- La2Hf2O7 pyrochlore, (110) facet, half a layer of LaHf termination above 2 O, from the bulk band edges: r2SCAN ionisation energy 4.3 eV